Simulation summary

crystal & space group & system & theory & result \\
\hline
Ba$_3$Pb$_3$Cu$_3$Sn$_3$SbSe$_{16}$ & R3c & temperature: 300 & Boltzmann equation in PET-MAD, on a structure that the potential relaxed and DFT didn't & MLIP-BTE average phonon linewidth normalized by frequency at 300 K 11.69 % \\
K$_2$LiAsO$_3$ & Pbca & temperature: 300 & Boltzmann equation in PET-MAD, on a structure that the potential relaxed and DFT didn't & MLIP-BTE average phonon linewidth normalized by frequency at 300 K 16.20 % \\
KMn$_2$FeO$_6$ & C2/m & temperature: 300 & Boltzmann equation in PET-OMat, on a structure that the potential relaxed and DFT didn't & MLIP-BTE average phonon linewidth normalized by frequency at 300 K 0.98 %; proportion of lattice thermal conductivity due to interband phonon tunnelling at 300 K (Boltzmann transport, machine-learned interatomic potential) 1.48 %; fractional four-phonon scattering rate Γ$_4$/Γ$_{tot}$ of heat-carrying phonons at 300 K from the Boltzmann transport equation (BTE) using an ML interatomic potential 5.9 %; cutoff MFP giving half of the total lattice thermal conductivity at 300 K by the BTE with a machine-learned force field 26.9 nm \\
K$_5$Cu$_3$O$_4$ & P2$_1$ & temperature: 300 & Boltzmann equation in PET-MAD, on a structure that the potential relaxed and DFT didn't & MLIP-BTE average phonon linewidth normalized by frequency at 300 K 8.34 % \\
YBe$_2$VN$_4$ & I-42m & temperature: 300 & Boltzmann equation in PET-MAD, on a structure that the potential relaxed and DFT didn't & MLIP-BTE average phonon linewidth normalized by frequency at 300 K 9.86 % \\
NiGeO$_3$ & C2/c & temperature: 300 & Boltzmann equation in PET-OMat, on a structure that the potential relaxed and DFT didn't & MLIP-BTE average phonon linewidth normalized by frequency at 300 K 1.42 %; proportion of lattice thermal conductivity due to interband phonon tunnelling at 300 K (Boltzmann transport, machine-learned interatomic potential) 3.83 %; fractional four-phonon scattering rate Γ$_4$/Γ$_{tot}$ of heat-carrying phonons at 300 K from the Boltzmann transport equation (BTE) using an ML interatomic potential 4.2 %; cutoff MFP giving half of the total lattice thermal conductivity at 300 K by the BTE with a machine-learned force field 56.7 nm \\
Ca$_2$LuBiGe$_2$O$_9$ & P2$_1$/c & temperature: 300 & Boltzmann equation in PET-MAD, on a structure that the potential relaxed and DFT didn't & MLIP-BTE average phonon linewidth normalized by frequency at 300 K 8.80 % \\
Ag$_3$Ge$_2$Si$_3$P$_6$ & I-43m & temperature: 300 & Boltzmann equation in PET-MAD, on a structure that the potential relaxed and DFT didn't & MLIP-BTE average phonon linewidth normalized by frequency at 300 K 10.20 % \\
Ag$_2$CdGeSe$_4$ & Pmn2$_1$ & temperature: 300 & Boltzmann equation in PET-MAD, on a structure that the potential relaxed and DFT didn't & MLIP-BTE average phonon linewidth normalized by frequency at 300 K 8.28 % \\
magnesium dimolybdate (MgMo$_2$O$_7$) & P2$_1$/c & temperature: 300 & Boltzmann equation in PET-MAD, on a structure that the potential relaxed and DFT didn't & MLIP-BTE average phonon linewidth normalized by frequency at 300 K 8.73 % \\
Cs2Si2Te2S3 & P213 & temperature: 300 & Boltzmann equation in PET-MAD, on a structure that the potential relaxed and DFT didn't & MLIP-BTE average phonon linewidth normalized by frequency at 300 K 9.51 % \\
KBaZnGaO$_4$ & Pca2$_1$ & temperature: 300 & Boltzmann equation in PET-MAD, on a structure that the potential relaxed and DFT didn't & MLIP-BTE average phonon linewidth normalized by frequency at 300 K 13.18 % \\